A neutral Te vacancy (site 6 of 6) in HgZnTe2 (P1) (24-atom cell) was studied in GW (G₀W₀@r2SCAN), where its calculated widest gap near the Fermi level equals 1.613 eV and its calculated gap between filled and empty levels equals 1.613 eV.
A neutral Bi antisite on the Se site in dibismuth triselenide (No. 167) (30-atom host supercell) was studied in DFT-HSE06 (remark: doubtful: a missing or small moment may come from starting with too little spin, or none), where its calculated widest gap near the Fermi level equals 0.775 eV, its calculated gap between filled and empty levels equals 0.000 eV, its net spin moment of the cell equals 0.000 μB and its largest spin moment on one atom equals 0.000 μB. Experimentally, undoped Bi2Se3 (tetradymite, R-3m) has a band gap of 0.27 eV (298 K).
Within optB88-vdW, a Sc substitutional on Lu in LuO₂ (No. 12) (1/8 substitution) is found to have a calculated widest gap near the Fermi level of 3.656 eV and a calculated gap between filled and empty levels of 3.656 eV.
A Pb substitutional on In in InSnGaF₆ (No. 143) (with 16.7% lead) was studied in DFT (LDA), where its calculated widest gap near the Fermi level equals 2.682 eV and its calculated gap between filled and empty levels equals 0.000 eV.
A neutral P vacancy defect (next to 2 Al and 2 Ga) in GaAl₂P₂As (No. 8) (36-atom host supercell) was studied in r2SCAN+rVV10, where its calculated widest gap near the Fermi level equals 0.885 eV and its calculated gap between filled and empty levels equals 0.000 eV.
A neutral Ag antisite on the S site (5-fold site) in Ag₃Bi₃ZrS₈ (No. 166) (30-atom host supercell) was studied in GAM, where its calculated widest gap near the Fermi level equals 0.887 eV and its calculated gap between filled and empty levels equals 0.000 eV.
Within DFT-HSE06, a Pt substitutional on Ir in Cs₃IrO₄ (No. 139) (1/4 substitution) is found to have a calculated widest gap near the Fermi level of 1.763 eV, a calculated gap between filled and empty levels of 1.763 eV, a net spin moment of the cell of 9 μB and a largest spin moment on one atom of 1.023 μB.
Sn substituting for Si in Cd2Si2P3As (C2) (25% Sn) was studied in DFT (LDA) (remark: doubtful: the result may owe much to the strain of another method's geometry), where its calculated widest gap near the Fermi level equals 0.922 eV and its calculated gap between filled and empty levels equals 0.922 eV.
Sb substituting for Cd (site 2 of 2) in Cd2HgZn3Se6 (P3m1) (12.5% Sb) was studied in DFT-HSE06, where its calculated widest gap near the Fermi level equals 1.020 eV and its calculated gap between filled and empty levels equals 0.000 eV.
Within DD-RSH-CAM, a W substitutional on vanadium in tricalcium divanadate (No. 12) (1/8 substitution) (remark: doubtful) is found to have a calculated widest gap near the Fermi level of 5.030 eV. When undoped Ca3V2O8 (R3c) is measured, the optical gap is 3.5 eV (fundamental absorption boundary, optical absorption).
Ge substituting for Nb (8-fold site) in MgTiNb2O8 (C2) (1 in 4) was studied in DFT-HSE06, where its calculated widest gap near the Fermi level equals 3.421 eV, its calculated gap between filled and empty levels equals 0.000 eV, its net spin moment of the cell equals 1 μB and its largest spin moment on one atom equals 0.257 μB.
Within DFT-HSE06, a neutral S vacancy (site 2 of 3) in Cd5S3Te2 (Cm) (30-atom cell) is found to have a calculated widest gap near the Fermi level of 1.776 eV and a calculated gap between filled and empty levels of 1.776 eV. In the lab, CdS0.6Te0.4 (alloy) shows an optical gap of 1.54 eV (film, direct allowed transition, Tauc plot).